Formula & Space group & Method & Lowest q = 0 optical phonon frequency ν_opt (minus sign if imaginary) [cm⁻¹] \\
\hline
Sc5Bi4Te & I4/mmm & SevenNet-0 (machine-learned potential) & 20.35 \\